First-principles data

ZrNH (F-43m) was studied in r2SCAN meta-GGA, where its lattice parameter a equals 5.008 Å, its mass density equals 5.618 g/cm3 and its average nearest-neighbour interatomic distance equals 2.169 Å.

FeBe<sub>5</sub> (F-43m) (spins alternating (001) planes) was studied in r2SCAN meta-GGA, where its net magnetic moment μ equals 0.0 μB/atom.

In<sub>2</sub>KNaO<sub>2</sub> (Cm) was studied in B1WC, where its calculated energy band gap equals 0.8 eV.

VTaZnO<sub>6</sub> (Cm) was studied in HSE06 hybrid DFT, where its calculated energy band gap equals 3.9 eV.

SnTi<sub>4</sub>S<sub>10</sub> (C2/m) was studied in HSE06+D3(BJ), where its calculated energy band gap equals 0.9 eV.

silver gallium selenide (AgGaSe<sub>2</sub>) (P4<sub>2</sub>/m) (on the lattice of AuGaSe2) was studied in GGA-PBEsol, where its directional harmonic mean hole mass ⟨1/m<sub>h</sub>*⟩⁻¹ equals 0.642 mₑ and its 50th-percentile optical transition energy equals 5.070 eV.

Lu2AlNbO7 (Cm) (+0.8% biaxial strain in the (001) plane) was studied in vdW-DF-cx (remark: doubtful), where its directional harmonic mean hole mass ⟨1/m<sub>h</sub>*⟩⁻¹ equals 3.528 mₑ.

Sn<sub>4</sub>AgAu<sub>15</sub> (P4/mmm) (on the lattice of Pd15AgSn4) was studied in DFT-LDA, where its N(E) within ~0.4 eV of E<sub>F</sub> equals 0.301 states/eV per atom.

Within r2SCAN+D3(BJ), C<sub>20</sub>H<sub>16</sub>Br<sub>4</sub>FeS<sub>8</sub>Se<sub>8</sub> (P-1) is found to have a N(E) within ~0.4 eV of E<sub>F</sub> of 0.111 states/eV per atom, a spin polarization around the Fermi energy of -38.20 % and a largest single-site spin moment (m<sub>max</sub>) of 3.804 μ_B.

Within AM05, GaMo<sub>3</sub>C<sub>2</sub> (P6<sub>3</sub>/mmc) (on the lattice of Cr3GaC2) is found to have a N(E) within ~0.4 eV of E<sub>F</sub> of 0.571 states/eV per atom.

TiPt (Pnma) was studied in LDA (VWN) (remark: doubtful: it includes the strain energy of another functional's geometry), where its E − E(P213) equals -147.0 meV/atom.

Within GLLB-SC, carbon diselenide (CSe<sub>2</sub>) (Pa-3) (at 1.5 GPa) is found to have a CBM effective mass of 1.76 mₑ.

CsScTe<sub>2</sub>O<sub>8</sub> (P-3m1) was studied in GAM, where its formation enthalpy equals -1.5 eV/atom.

BaCa3Zn2N2As2 (Pm) was studied in PET-OMat-S (machine-learned potential), where its frequency of the lowest Γ-point optical mode (negative values denote imaginary frequencies) equals 68.44 1/cm.

ordered CaAl<sub>1.5</sub>Ga<sub>2.5</sub> (P2) was studied in HSE12+SOC, where its calculated energy band gap equals 0.0 eV.

Within PET-OMAD-S (machine-learned potential), PtRh<sub>2</sub>Mg<sub>6</sub> (P-3m1) (+2% biaxial strain in the (0001) plane, other dimensions held) is found to have an energy relative to the unstrained structure of 8.422 meV/atom and an average in-plane normal stress (+ tensile, − compressive) of 3.880 GPa.

Within HSE06 hybrid DFT, hexagonal GaMn<sub>3</sub> is found to have a formation enthalpy of 0.0 eV/atom.

Ru<sub>6</sub>TiSi<sub>5</sub> (Cmmm) (-1% uniaxial strain along [010]) was studied in MACE-MPA-0 (machine-learned potential), where its energy relative to the unstrained structure equals 1.292 meV/atom and its tension-positive uniaxial stress equals -3.218 GPa.

Within GGA-PBEsol, WCuRbO<sub>4</sub> (I-4) (-3% biaxial strain in the (001) plane) is found to have an energy relative to the unstrained structure of 6.724 meV/atom and an average in-plane normal stress (+ tensile, − compressive) of -1.820 GPa.

Sn<sub>4</sub>AuPd (P4/mmm) was studied in GGA-PBEsol, where its N(E) within ~0.2 eV of E<sub>F</sub> equals 0.402 states/eV per atom.

KSbSe<sub>2</sub> (P4/mbm) was studied in AM05, where its N(E) within ~0.2 eV of E<sub>F</sub> equals 0.670 states/eV per atom.

Within GGA-PBEsol, Ti2CN (P-3m1) (P-3m1 order with 33% unlike pairs) is found to have a N(E) within ~0.4 eV of E<sub>F</sub> of 0.334 states/eV per atom.

Within PET-MAD-S 1.6 (machine-learned potential), Zr<sub>3</sub>Cd<sub>2</sub>O<sub>8</sub> (C2/m) (+0.5% biaxial strain in the (010) plane) is found to have a volume of 14 A^3/atom.

Sb<sub>4</sub>As<sub>2</sub>SeS<sub>2</sub> (P1) (Cm order) was studied in optB88-vdW (remark: doubtful: it includes the strain energy of another functional's geometry), where its configurational energy (C2/m ordering taken as zero) equals -13.42 meV/atom.